Computed values

Within PBEsol+DMFT, FeCuSb (space group P4/nmm, no. 129) is found to have a theoretical E_g of 0.00 eV.

ZnPb2Ge2O7 (space group P-421m, no. 113) was studied in TASK, where its theoretical E_g equals 3.93 eV.

Within DFT-HSE06, Gd2BaSe3 (space group C2/m, no. 12) (ε_biax = +1.6% in the (100) plane, all other strains zero) is found to have a theoretical E_g of 0.00 eV.

Within DFT-r2SCAN, Pt5Pd3Fe (space group Imm2, no. 44) (FM state) is found to have a theoretical E_g of 0.00 eV.